DFT results

Crystal & Space group & Case & Functional & Result \\
\hline
Hf2Nb2C3 & C2/m & - & SOGGA & mean density of states in a window of roughly ±0.2 eV centred on E_F 0.306 states/eV per atom \\
Sr3Sb2O8 & R-3m & +1% biaxial strain in the (0001) plane & r2SCAN meta-GGA & calculated minimum vertical band gap 3.331 eV \\